Calculated properties

GGA-PBEsol gives the band of the antisymmetric C-H stretch of CH3 bonded to N (the 3rd highest in wavenumber of 3 such; 2 modes per cell) at the reacting site after the step SiMe2(NMe2)2 → SiMe2(NMe2)* + NMe2* on pristine m-HfO2(-111) surface (1.3 nm² cell) (remark: the product may have lower forms) a ⟨d⟩ of the stretching bonds of 1.115 Å.
RPBE//rev-vdW-DF2 predicts that the reaction SiH3CH3* → CH3* + SiH3* on Ru/Si-terminated CsCl-type RuSi(110) precovered with 8.2 CH3 per nm² (0.97 nm² cell) (remark: the saddle has no imaginary mode on a rigid slab; the surface itself rearranges; the layer rearranges into a higher form than its reference, and a lower one may exist; the saddle is mainly another motion than the bond's breaking) has an apparent activation energy relative to the gas-phase reactant of 3.48 eV and a transition-state energy relative to that on the clean surface, both referenced to the gas phase of 2.88 eV.
r²SCAN predicts that interfacial Ti in the Ir(111)/bcc-Ta(110) coincidence-lattice supercell (substituting on the most open Ir site, one solute atom per 0.77 nm², matched at 6:5 surface cells, rotated by 19.5°, Ta strained by 0.8% and -1.3%) (remark: not checked against measurements; an idealized interface, with no sites tried inside the Ta) has a segregation energy relative to a substitutional site in bulk Ir (negative = favorable segregation) of 1.28 eV.
HISS gives N substituting for O near the interface of Al2O3 on Al0.25Ga0.75N(0001) (2.9 Å into the amorphous Al2O3 from interface 2, the N face, (000-1), of Al0.25Ga0.75N against Al2O3, at a site bonded to 3 Al) (remark: one site in one model; not converged with the cell's size; its depth differs with its charge; the same calculation in HSE06 missed its lab check) a +2/0 trap level above the Al0.25Ga0.75N valence band edge of 1.40 eV.